First-principles data

We ran r²SCAN+rVV10 on SrPbO2 in P2_1/m, No. 11 and found that its formation energy from the elements is -2.13 eV per atom.